| formula | space group | case | functional | calculated band gap [eV] |
|---|---|---|---|---|
| CsIrF6 | R-3m, rhombohedral | +1.5% uniaxial strain along [0001] | WC | 0.00 |